DFT results

breakdown of Al(C2H5)3 already adsorbed on Al/Rh-terminated RhAl(110) into Al(C2H5)2* and C2H5* was studied in RPBE//rev-vdW-DF2 (remark: this method puts whole depositions too far uphill), where its energy of reaction with all species adsorbed separately equals -0.29 eV.
Within rev-vdW-DF2 on r2SCAN+rVV10 geometries, the reaction Si-C + NH3 → Si-NH2 + H-C of one molecule with one Si-C bond in Si28B24N54C8H10 model of amorphous SiBCN with 8 at.% hydrogen (representative scissile bond of 1.88 Å, attacked Si center bearing 3 N and 1 C, departing C bearing 1 B and 3 Si, angled 77°, 99° and 115° from that bond) (remark: the same calculation in r2SCAN+rVV10 missed its lab check on reaction energies; the glass is a bond-switching model; this glass's gap and easiest reactions may be those of defects; counted from a lower form of the glass) is found to have a reaction energy relative to the gas-phase molecule and the pristine glass (negative = exothermic) of 0.10 eV.
Within rev-vdW-DF2, the reaction Ti(CH3)Cl3* → Ti(CH2)Cl3* + H* on Si-terminated C54-TiSi2(111) (remark: this method puts whole depositions too far uphill) is found to have an energy of reaction with all species adsorbed separately of 0.13 eV.
Within RPBE//r2SCAN+rVV10, the etch step *MoI + *I → MoI2(g) (the Mo is an adatom, and takes I from the terrace) on (110) surface of molybdenum carrying 3.6 I per nm² on the terrace (in-plane supercell area: 1.12 nm2) (remark: not checked against measurements; other bonds change too) is found to have a ΔE_r for forming the adsorbed products, before they desorb of 0.02 eV.